First-principles data

| Compound | Space group | System | Theory | Remark | Result |
|---|---|---|---|---|---|
| SnCuMg₂ | P4/mmm, no. 123 | lattice fixed to that of Mg₂AuSn | r2SCAN | doubtful | resistivity ρ at 300 K 10.6 μΩ-cm |
| Cd₄MgS₂Se₃ | R3m, no. 160 | [0001] axis strained uniaxially by -4.5% | TM | - | E(ε) − E(0) 9.249 meV per atom; uniaxial stress σ (positive in tension) -2.247 GPa |
| CdFrI₂Cl | P4/mmm, no. 123 | - | PBEsol | - | mean atomic volume 36.8 A^3/atom |
| AlZrB₄ | Pmmm, no. 47 | 1/1 SL | r2SCAN | - | mean atomic volume 9.4 A^3/atom |
| GaCd₂PN₄ | Pmn2₁, no. 31 | - | r2SCAN | - | formation energy -0.31 eV/atom |
| HBr phase III | Cmc21 | at 1.5 GPa | r2SCAN+D3(BJ) | without LO-TO splitting | highest Γ-point phonon frequency 2215 cm-1 |
| tantalum(IV) sulfide (TaS₂) | R3̄m, no. 166 | [11̄00] axis strained uniaxially by -0.8% | LDA | - | lowest zone-centre optic mode frequency (negative when imaginary) 225.2 cm-1 |
| SrPt2Hg3 | P6/mmm | - | PBEsol | - | lowest zone-centre optic mode frequency (negative when imaginary) 20.25 cm-1 |
| RhZnF₆ | R3̄, no. 148 | (0001) biaxial strain, ε = +1.6% | r2SCAN | without LO-TO splitting | highest Γ-point phonon frequency 613 cm-1 |
| Ga₄NP₂As | Cm, no. 8 | - | LDA | - | theoretical E_g 0.00 eV |
| Al2SiS | I-42d | - | LDA | doubtful: it includes the strain energy of another functional's geometry | formation energy -0.40 eV/atom |
| Al₄PAs₃ | Pmm2, no. 25 | - | PET-MAD-S 1.6 (machine-learned potential) | - | Debye characteristic temperature from elastic data 413.0 K |
| ZrCaSb₂ | R3m, no. 160 | - | HSE06 | - | theoretical E_g 0.00 eV |
| Ga2Al2As3Bi | Cmm2 | - | PET-OMAD-S (machine-learned potential) | without LO-TO splitting | highest Γ-point phonon frequency 337 cm-1 |
| yttrium pyrogermanate (Y₂Ge₂O₇) | C2/m, no. 12 | (001) biaxial strain, ε = -1% | PBEsol | - | theoretical E_g 4.08 eV |
| ruthenium monosilicide (RuSi) | Cmcm, no. 63 | - | r2SCAN | - | DOS within ~0.2 eV of E_F 0.693 states/eV per atom; mean Fermi speed 4.559 10⁵ m/s; Drude plasma energy ħω_p averaged over directions 6.008 eV; direction-averaged ρλ 8.390 10⁻¹⁶ Ω m² |